Computed values

1. B19 IrW, wavelength: 555, thickness: 200: PBEsol CIELAB yellow-blue coordinate b* -4, C*_ab 4, solar-weighted absorptance of a planar surface 41 %, T_vis (daylight, 200 nm thick film) 0.00 %, width of the hyperbolic energy window 0.00 eV, difference in %R between polarizations (λ = 555 nm) 11 points
2. rhombohedral AlCdSbTe [No. 160]: HSE06+D3 static ε_r 10.4
3. tetragonal Au2Cd3 [No. 139]: r2SCAN transport spin polarization (negative if minority spins dominate) 0.00 %, smallest principal value of the plasma frequency tensor 7.53 eV, largest principal value of the plasma frequency tensor 8.51 eV, bulk resistivity times mean free path, ρ_0λ 10.4 10⁻¹⁶ Ω m², ρ × λ (best axis) 9.9 10⁻¹⁶ Ω m², ρλ along the worst axis 11.8 10⁻¹⁶ Ω m²
4. orthorhombic PtTa [No. 51]: PBEsol square-wire resistivity ρ (w = 8 nm, T = 300 K, SOC included) 16.2 μΩ-cm
5. cubic AgHg12 [No. 204]: r2SCAN ΔE_f 0.02 eV per atom
6. orthorhombic Al2GeLa2 [No. 63]: r2SCAN elastic shear modulus 46 GPa, Young's modulus E 112 GPa
7. cubic GeNi2Zn3(100) [No. 227], no spin: r2SCAN surface energy per unit area 1.23 J/m2
8. Y6Pt2C [C2/m]: HSE06 (remark: the magnetic order is undecided) largest atomic magnetic moment 0.07 Bohr magnetons, volume magnetization μ_0M 0.06 T